DFT results

orthorhombic NaMnAsO4 [Pnma, orthorhombic] by DFT (PBE) (remark: not the ground state) -> largest spin moment on one atom 4.102 μB